DFT results

When CdRh10Zn (I4/mmm, tetragonal) is calculated with LDA (remark: doubtful: it includes the strain energy of another functional's geometry), the energy of mixing from Rh5Zn and Rh5Cd in the P4/mmm structure is 10.81 meV/atom.
When Au2BaSn2 (I4/mmm, tetragonal) is calculated with PET-OMAD-S (machine-learned potential), the shear modulus (Hill average) is 24.17 GPa, the Young's modulus (Hill average) is 64.31 GPa, the elastic constant C11 is 91.88 GPa, the elastic constant C12 is 41.22 GPa, the elastic constant C13 is 52.22 GPa and the elastic constant C33 is 94.26 GPa.
We ran HSE06 on wolframite indium niobate (+1.5% shear strain between [100] and [010]) and found that its calculated band gap is 4.87 eV.
We ran HSE06+BSE on InVO4 (Cmcm) and found that its binding energy of the lowest direct exciton is 1.428 eV, its energy of the lowest bright exciton is 3.358 eV and its refractive index at 589 nm with excitons is 2.054.
We ran WC on Pd2Ta (I4/mmm, tetragonal) and found that its formation energy is -0.46 eV per atom.
When Bi2CsNa3Rb2 (R-3m, rhombohedral) is calculated with HSE06, the volume is 45.7 Å³ per atom.
When PdTa2 (Fmmm, orthorhombic) is calculated with PBEsol+DMFT, the largest lasting moment of a d shell in the paramagnet is 0.017 μB, the largest instantaneous moment of a d shell is 0.795 μB and the mass enhancement of the quasiparticles is 1.005.
When Zn7Al (P-6m2) is calculated with MS0, the density of states within about 0.2 eV of the Fermi level is 0.251 states/eV per atom.
When PtSiTi (Pnma, orthorhombic) is calculated with PBEsol+DMFT, the largest lasting moment of a d shell in the paramagnet is 0.091 μB, the largest instantaneous moment of a d shell is 1.631 μB and the mass enhancement of the quasiparticles is 1.155.
When Zn5GaSn (P4/mmm) is calculated with LDA, the volume is 16.9 Å³ per atom.
We ran r2SCAN on Al5LaY4 (P4/mmm, tetragonal) and found that its formation energy is -0.45 eV per atom.
When AsCaCdPSr (Cmc2_1, orthorhombic) is calculated with vdW-DF-cx, the hole mass (harmonic mean over directions) is 0.209 m_e.
We ran HSE06 on Hf2Si2TaW (P-4m2, tetragonal) and found that its density of states within about 0.4 eV of the Fermi level is 0.309 states/eV per atom and its highest zone-centre vibration of the computed cell is 380.0 cm⁻¹.
We ran r2SCAN on Nb2TiSiC4 (P3m1) (+1.6% uniaxial strain along [11-20]) (remark: without LO-TO splitting) and found that its highest zone-center phonon is 729 cm⁻¹.
We ran PBEsol on CdHgSe4Zn2 (Amm2, orthorhombic) and found that its shear modulus (Hill average) is 20.41 GPa, its Young's modulus (Hill average) is 54.79 GPa, its Poisson's ratio (Hill average) is 0.342, its longitudinal speed of sound in a polycrystal is 3.691 km/s and its transverse speed of sound in a polycrystal is 1.808 km/s.
When BiLi3Mg2O6 (C2/m, monoclinic) is calculated with PBEsol, the formation energy is -1.99 eV per atom.
When InNbO6Sr2 (Fm-3m, cubic) is calculated with LDA, the calculated smallest direct gap is 3.682 eV.
When Sr2LaFe2RuO9 (P-3m1) is calculated with HSE06 (remark: doubtful: the cell and its end members may not have kept one structure), the energy of mixing from Sr2LaFe3O9 and Sr2LaRu3O9 in the P-3m1 structure is -86.94 meV/atom.
We ran PBEsol on CdGaSbSe (R3m, rhombohedral) and found that its formation energy is -0.34 eV per atom.
When FrS2Sc (P6_3/mmc, hexagonal) is calculated with PBEsol, the hole mass (harmonic mean over directions) is 0.490 m_e, the shear modulus (Hill average) is 30.46 GPa, the Young's modulus (Hill average) is 76.22 GPa, the elastic constant C11 is 88.62 GPa and the elastic constant C12 is 30.60 GPa.
We ran r2SCAN+D3(BJ) on Zr3Pd2Zn (P4mm) and found that its volume is 18.2 Å³ per atom.
When BiInO3 (R3c) is calculated with r2SCAN, the shear modulus (Hill average) is 33.30 GPa, the Young's modulus (Hill average) is 89.54 GPa, the elastic constant C11 is 179.0 GPa, the elastic constant C12 is 116.2 GPa and the elastic constant C13 is 49.22 GPa.
We ran M08-HX on CsKO2Pd (C2/m, monoclinic) (on the lattice of KRbPdO2) and found that its calculated smallest direct gap is 6.833 eV.
We ran LDA on CdSn2Te4Zn (C2/m, monoclinic) and found that its formation energy is -0.22 eV per atom.
When Rb3K2AgO2Te (P-4m2) is calculated with DD-r2SCANH, the calculated band gap is 3.77 eV.
When CdThF6 (Fm-3m) (on the lattice of CaThF6) is calculated with r2SCAN, the mean distance to the nearest neighbour is 2.245 Å and the mean distance from the Cd site to its 6 nearest neighbours is 2.246 Å.
We ran HSE06 on BaCaS2 (R-3m, rhombohedral) (-0.8% biaxial strain in the (0001) plane) and found that its calculated band gap is 3.06 eV.
We ran r2SCAN on InSc2Zr (P4/mmm, tetragonal) and found that its lowest optical phonon at the zone centre (negative if imaginary) is 110.1 cm⁻¹.
When SrLu2Se4 (Fd-3m) is calculated with r2SCAN (remark: without LO-TO splitting), the highest zone-center phonon is 201 cm⁻¹.
We ran r2SCAN on Li5Ag (P-62m) and found that its density is 2.215 g/cm³, its mean distance to the nearest neighbour is 2.845 Å, its lattice constant a is 5.104 Å, its lattice constant c is 4.737 Å and its mean distance from the Ag site to its 12 nearest neighbours is 2.903 Å.
When ORb6Te2 (Fm-3m, cubic) (on the lattice of Cs6OTe2) is calculated with WC, the calculated band gap is 1.17 eV.
We ran r2SCAN on Mo2TaW3 (P4/mmm, tetragonal) and found that its volume is 16.1 Å³ per atom.